GGA-PBE predicts that Sc5InN6 (P2/m, #10) (-2% uniaxial strain along [010]) has an orientationally averaged effective hole mass (harmonic average) of 0.394 m₀, a ΔE vs. the undeformed cell of 5.421 meV atom⁻¹ and a uniaxial stress σ (positive in tension) of -7.520 GPa.
GGA-PBEsol gives SnGe (I-4m2, #119) a N(E) within ~0.2 eV of EF of 0.420 states/eV per atom and a ⟨vF⟩ of 12.91 10⁵ m/s.
MACE-MPA-0 (machine-learned potential) gives SrAl2HfO6 (P4/mmm, #123) (remark: without LO-TO splitting) a highest phonon wavenumber at q = 0 (without LO–TO splitting) of 827 cm-1.
GGA-PBEsol predicts that AuCo3In4 (P3m1, #156) has a N(E) within ~0.2 eV of EF of 0.894 states/eV per atom, a spin polarization around the Fermi energy of -50.42 % and a max. atomic spin moment ms of 1.614 Bohr magnetons.
r²SCAN predicts that AlB2-type calcium disilicide has a N(E) within ~0.2 eV of EF of 0.508 states/eV per atom.
GGA-PBEsol predicts that cubic zinc sulfide (+2% uniaxial strain along [111], other dimensions held) has a ΔE vs. the undeformed cell of 3.069 meV atom⁻¹ and a uniaxial stress σ (positive in tension) of 2.792 GPa.
GGA-PBEsol gives Al2PSb (P3m1) a V/N of 24.6 Å³/atom.
MACE-MPA-0 (machine-learned potential) predicts that Sr2TiRuO6 (P4/mmm, #123) (at 10 GPa) has a V/N of 11.8 Å³/atom.